DFT results

1. hafnium zirconium platinum antimonide (Hf3Zr3PtSb2) (#189): PET-OMat-S (machine-learned potential) elastic constant C44 64.12 GPa, Poisson's ratio (Hill average) 0.328, longitudinal speed of sound in a polycrystal 4.123 km/s, transverse speed of sound in a polycrystal 2.087 km/s, elastic Debye temperature 249.5 K
2. copper gallium vanadium sulfide (Cu2GaVS4) (#82): MACE-MPA-0 (machine-learned potential) elastic constant C44 29.08 GPa, Poisson's ratio (Hill average) 0.365, longitudinal speed of sound in a polycrystal 4.896 km/s, transverse speed of sound in a polycrystal 2.256 km/s, elastic Debye temperature 282.6 K
3. As4SiSnZn2 (#121): PET-MAD-S 1.6 (machine-learned potential) elastic constant C44 49.81 GPa, Poisson's ratio (Hill average) 0.249, longitudinal speed of sound in a polycrystal 4.678 km/s, transverse speed of sound in a polycrystal 2.703 km/s, elastic Debye temperature 312.9 K
4. Hf-Rh-Cu-Al compound Hf2RhCu3Al2 (#156): PET-OMat-S (machine-learned potential) elastic constant C44 58.40 GPa, Poisson's ratio (Hill average) 0.305, longitudinal speed of sound in a polycrystal 4.837 km/s, transverse speed of sound in a polycrystal 2.562 km/s, elastic Debye temperature 341.1 K
5. Al2GeMnO6 (#146): r²SCAN elastic constant C44 96.06 GPa, largest spin moment on one atom 4.256 μB, Poisson's ratio (Hill average) 0.283, longitudinal speed of sound in a polycrystal 8.678 km/s, transverse speed of sound in a polycrystal 4.771 km/s, elastic Debye temperature 752.0 K
6. Mn-Ir compound MnIr8 (#139): PET-OMat-S (machine-learned potential) elastic constant C44 237.4 GPa, Poisson's ratio (Hill average) 0.202, longitudinal speed of sound in a polycrystal 5.066 km/s, transverse speed of sound in a polycrystal 3.095 km/s, elastic Debye temperature 419.9 K
7. Al3As2P (#119): GFN1-xTB (tight binding) elastic constant C44 41.26 GPa, Poisson's ratio (Hill average) 0.300, Vickers hardness (empirical estimate) 4.734 GPa, longitudinal speed of sound in a polycrystal 5.714 km/s, transverse speed of sound in a polycrystal 3.052 km/s, elastic Debye temperature 364.9 K
8. calcium silver bismuth phosphide (Ca3Ag3BiP2) (#174): PET-MAD-S 1.6 (machine-learned potential) elastic constant C44 36.98 GPa, Poisson's ratio (Hill average) 0.255, longitudinal speed of sound in a polycrystal 4.183 km/s, transverse speed of sound in a polycrystal 2.400 km/s, elastic Debye temperature 283.3 K